Formula	System	Method	Remark	Result
free pair of neutral lanthanum and lead atoms	lowest electronic state found, relative to the separated-atom limit	scalar-relativistic LDA	not checked against measurements; lacks spin-orbit coupling, which matters here	interaction energy (2 Å apart) 5.212 eV; interaction energy (2.2 Å apart) 0.446 eV; interaction energy (2.4 Å apart) -1.811 eV; interaction energy (2.6 Å apart) -2.672 eV
free pair of neutral lutetium and mercury atoms	lowest electronic state found, relative to the separated-atom limit	scalar-relativistic r2SCAN	not checked against measurements	interaction energy (0.45 Å apart) 7533.4 eV; interaction energy (0.5 Å apart) 5302.8 eV; interaction energy (0.6 Å apart) 2688.8 eV; interaction energy (0.7 Å apart) 1474.3 eV; interaction energy (0.8 Å apart) 845.7 eV; interaction energy (0.9 Å apart) 501.4 eV
free pair of neutral lanthanum and rhenium atoms	lowest electronic state found, relative to the separated-atom limit	scalar-relativistic ωB97M-V	not checked against measurements; lacks spin-orbit coupling, which matters here	interaction energy (1.8 Å apart) 2.557 eV; interaction energy (2 Å apart) -1.479 eV; interaction energy (2.2 Å apart) -2.633 eV
free pair of neutral rhenium and osmium atoms	lowest electronic state found, relative to the separated-atom limit	scalar-relativistic MP2	not checked against measurements; lacks spin-orbit coupling, which matters here	interaction energy (1.1 Å apart) 171.3 eV; interaction energy (1.2 Å apart) 102.1 eV; interaction energy (1.3 Å apart) 59.39 eV; interaction energy (1.4 Å apart) 32.65 eV
free pair of neutral lutetium and tantalum atoms	lowest electronic state found, relative to the separated-atom limit	scalar-relativistic PBE0	not checked against measurements; lacks spin-orbit coupling, which matters here	interaction energy (1.1 Å apart) 153.8 eV; interaction energy (1.2 Å apart) 94.98 eV; interaction energy (1.3 Å apart) 59.47 eV; interaction energy (1.4 Å apart) 36.92 eV; interaction energy (1.5 Å apart) 22.37 eV; interaction energy (1.6 Å apart) 13.23 eV